Simulation summary

formula	symmetry	system	method	calculated E<sub>g</sub> [eV]
rhombohedral SrNiF<sub>6</sub>	#148	on the lattice of CaNiF6	PBEsol+U	2.31
tetragonal TiIrRhIn	#119	-	SCAN	0.00